Computed values

compound & space group & system & experimental value & method & remark & result \\
\hline
ordered Ga₀.₅Al₁.₅O₃ & R3̄, #148 & ε_[112̄0] = +2%, uniaxial & - & GGA-PBE & doubtful & orientationally averaged effective hole mass (harmonic average) 1.905 m_0 \\
Zr₃Ge₃N₈ & R3̄m, #166 & - & - & GGA-PBE & - & orientationally averaged effective hole mass (harmonic average) 0.689 m_0 \\
Sn3GeSe4 & Pm & +1% biaxial strain in the (001) plane, other dimensions held & - & rev-vdW-DF2 & - & orientationally averaged effective hole mass (harmonic average) 0.361 m_0; ΔE vs. the undeformed cell 1.297 meV atom⁻¹; average in-plane stress (tensile positive) 0.843 GPa \\
moissanite-6H (SiC) & - & biaxially strained by -1% in the (0001) plane & unstrained SiC (6H, P63mc): hole mass 1 m_e & GGA-PBEsol & - & orientationally averaged effective hole mass (harmonic average) 0.730 m_0; ΔE vs. the undeformed cell 3.995 meV atom⁻¹; average in-plane stress (tensile positive) -6.215 GPa \\
Zn2SeTe & Pmn21 & - & - & PBEsol+D3 & - & orientationally averaged effective hole mass (harmonic average) 0.236 m_0; arithmetic mean of the Voigt and Reuss shear moduli 20.22 GPa; Hill-averaged Young's modulus 54.34 GPa; Poisson's ratio νH in the Hill approximation 0.344; longitudinal wave speed cL in a polycrystal 3.899 km/s \\
ordered In₀.₅Ga₀.₂₅Al₀.₂₅P & R3m, #160 & cell parameters taken from In₂GaAlAs₄ & - & GGA-PBEsol & - & orientationally averaged effective hole mass (harmonic average) 0.111 m_0 \\
K₂PtC₂ & P3̄m1, #164 & ε_[112̄0] = +2%, uniaxial & - & GGA-PBE & doubtful & orientationally averaged effective hole mass (harmonic average) 0.490 m_0 \\
YInTe₂Cl₂ & - & 2D form & - & GGA-PBEsol & - & orientationally averaged effective hole mass (harmonic average) 0.711 m_0 \\
cubic perovskite BaTiO₃ & - & - & - & RPBE & doubtful & orientationally averaged effective hole mass (harmonic average) 1.109 m_0 \\
Sr2LaRuO6 & R-3 & - & - & RPBE & not the ground state & orientationally averaged effective hole mass (harmonic average) 3.954 m_0; largest local spin magnetic moment μ_spin 1.946 μ_B \\
MgZn₂S₂Se & P3m1, #156 & - & - & PBEsol+D3(BJ) & - & orientationally averaged effective hole mass (harmonic average) 0.343 m_0 \\
ordered In₀.₂Ga₀.₈N & R3m, #160 & shear strain of +3% between the [112̄0] and [11̄00] directions & - & GGA-PBE & - & orientationally averaged effective hole mass (harmonic average) 0.327 m_0; ΔE vs. the undeformed cell 3.483 meV atom⁻¹; shearing stress (τ) 2.948 GPa \\
LaBi₃O₈ & Cm, #8 & +4.5% biaxial strain in (100), no Poisson relaxation & - & GGA-PBEsol & - & orientationally averaged effective hole mass (harmonic average) 2.675 m_0; ΔE vs. the undeformed cell 35.58 meV atom⁻¹; average in-plane stress (tensile positive) 7.522 GPa \\
ordered W₀.₅Mo₀.₅O₃ & - & 2D form, -1% equibiaxial in-plane strain & - & GGA-PBEsol & - & orientationally averaged effective hole mass (harmonic average) 1.173 m_0; ΔE vs. the undeformed cell 3.011 meV atom⁻¹; average in-plane stress σ2D (+ tensile, − compressive) -2.435 N/m \\
GaAl4P5 & R3m & - & - & GGA-PBE & - & orientationally averaged effective hole mass (harmonic average) 0.321 m_0 \\
GeSe & - & 2D form & - & GGA-PBEsol & - & orientationally averaged effective hole mass (harmonic average) 0.119 m_0; average two-dimensional elastic modulus E2D 45.82 N/m \\
Si₂O₃H₂ & R3̄, #148 & ε_[0001] = +2.4%, uniaxial & - & r2SCAN+D3(BJ) & doubtful & orientationally averaged effective hole mass (harmonic average) 6.307 m_0 \\
Ga₃PAs₂ & Cm, #8 & ε_[001] = -1.2%, uniaxial & - & rev-vdW-DF2 & - & orientationally averaged effective hole mass (harmonic average) 0.093 m_0 \\
YGa₂N₃ & Immm, #71 & - & - & mBJ & - & orientationally averaged effective hole mass (harmonic average) 0.694 m_0 \\
Si2GeO6 & C2 & - & - & r²SCAN & doubtful & orientationally averaged effective hole mass (harmonic average) 3.445 m_0 \\
LaLuO₃ & P3m1, #156 & - & - & WC & - & orientationally averaged effective hole mass (harmonic average) 1.138 m_0 \\
CsI & Fm3̄m, #225 & - & - & DFT-LDA & - & orientationally averaged effective hole mass (harmonic average) 0.952 m_0 \\
Ba₂LaVO₆ & C2/m, #12 & - & - & WC & - & orientationally averaged effective hole mass (harmonic average) 1.718 m_0 \\
ordered YGaAl₀.₅In₀.₅N₃ & P1, #1 & ε = +1.5% along [001], all other strain components zero & - & DFT-LDA & - & orientationally averaged effective hole mass (harmonic average) 1.605 m_0; ΔE vs. the undeformed cell 2.069 meV atom⁻¹; longitudinal stress in uniaxial tension (+) or compression (−) 3.510 GPa \\